DFT results

Measurements on the (110) surface of ZnSe (F-43m) find a surface energy of 0.6 J/m² ((110) face, fracture energy, fracture experiments). At the PET-OMat-S+D3(BJ) (machine-learned potential) level, a (110) slab of ZnSe (zinc selenide) (6.0 Å thick layer) shows a surface energy γ of 0.57 J m-2.
According to DFT-PBEsol, the (010) surface of TaNbP4 (Cm) (8.1 Å film) has a surface energy γ of 2.13 J m-2.
According to PET-OMat-S (machine-learned potential), an intermetallic RuIr(11-20) slab (P-6m2, No. 187) (9.5 Å thick layer) has a surface energy γ of 3.11 J m-2.
According to PET-OMAD-S (machine-learned potential), the (11-20) surface of TiTaC2 (R-3m) (9.3 Å film) has a surface energy γ of 3.88 J m-2.
According to DFT (LDA), a (100) slab of GaAlAs2 (gallium aluminum arsenide) (Pmn21, No. 31) (4.1 Å thick layer) (remark: doubtful: it includes the strain energy of another functional's geometry) has a surface energy γ of 0.68 J m-2.
At the revPBE level, a (100) slab of HfTiN (hafnium titanium nitride) (Cmmm, No. 65) (13.9 Å thick layer) (remark: doubtful: it includes the strain energy of another functional's geometry) shows a surface energy γ of 2.10 J m-2.
According to DFT-r2SCAN, a B20 NiSi(001) slab (P213, No. 198) (6.7 Å thick layer) has a surface energy γ of 0.96 J m-2.
According to RPBE, a (11-20) slab of MgCd2O3 (magnesium cadmium oxide) (P3m1, No. 156) (3.4 Å thick layer) (remark: doubtful: it includes the strain energy of another functional's geometry) has a surface energy γ of 0.75 J m-2.
At the BLYP level, a (110) slab of AlN (aluminum nitride) (F-43m, No. 216) (12.4 Å thick layer) (remark: doubtful: it includes the strain energy of another functional's geometry) shows a surface energy γ of 2.26 J m-2.
At the DFT-PBE level, a LaPt2GeSi(100) slab (P4/nmm, No. 129) (4.4 Å thick layer) shows a surface energy γ of 1.15 J m-2.
Experimentally, Ag (Fm-3m) has a mean surface energy of 1.14 J/m². At the revPBE level, a 4H-Ag(0001) slab (7.0 Å thick layer) (remark: doubtful: it includes the strain energy of another functional's geometry) shows a surface energy γ of 0.62 J m-2.
At the revPBE+D3(BJ) level, a (10-10) slab of Cu2InGaO4 (copper indium gallium oxide) (P-3m1, No. 164) (10.9 Å thick layer) (remark: doubtful: it includes the strain energy of another functional's geometry) shows a surface energy γ of 1.09 J m-2.
At the PET-OMat-S (machine-learned potential) level, an Al4P2AsSb(010) slab (Cm, No. 8) (4.1 Å thick layer) shows a surface energy γ of 0.53 J m-2.
At the MACE-MPA-0+D3(BJ) (machine-learned potential) level, a CaHfO2Te(100) slab (I4mm, No. 107) (7.6 Å thick layer) shows a surface energy γ of 0.97 J m-2.
According to DFT-PBEsol, the (11-20) surface of MgCd2ZnS4 (P3m1) (10.0 Å film) has a surface energy γ of 0.42 J m-2.
According to EAM (force field), the (11-20) surface of NiFe (R-3m) (3.8 Å film) has a surface energy γ of 1.87 J m-2.
As measured, ZrO2 (monoclinic, P21/c) has a mean surface energy of 1.9 J/m² (surface enthalpy, derived from experimental data). According to rigid-ion Morse (force field), a monoclinic ZrO2(001) slab (P21/c, No. 14) (5.3 Å thick layer) has a surface energy γ of 2.24 J m-2.
At the DFT-PBEsol level, the (100) surface of RhNiAs (P4/nmm) (7.1 Å film) shows a surface energy γ of 1.77 J m-2.
According to SevenNet-l3i5 (machine-learned potential), a Pb2OFCl(110) slab (Cmme, No. 67) (8.0 Å thick layer) has a surface energy γ of 0.33 J m-2.
At the DFT-PBEsol level, a (10-10) slab of HfFeGe (hafnium iron germanide) (P-62m, No. 189) (11.2 Å thick layer) shows a surface energy γ of 2.52 J m-2.
At the DFT-PBEsol level, a (001) slab of carobbiite (KF) (5.3 Å thick layer) shows a surface energy γ of 0.19 J m-2.
At the DFT (LDA) level, an intermetallic Ca2Au2Pb(100) slab (P4/mbm, No. 127) (7.9 Å thick layer) (remark: doubtful: it includes the strain energy of another functional's geometry) shows a surface energy γ of 0.99 J m-2.
At the PBE+rVV10L level, a CoSbO4(110) slab (Imma, No. 74) (8.4 Å thick layer) (remark: doubtful: it includes the strain energy of another functional's geometry) shows a surface energy γ of 1.12 J m-2.
According to DFT-PBEsol, a Hf4CN(010) slab (Cmmm, No. 65) (15.1 Å thick layer) has a surface energy γ of 2.34 J m-2.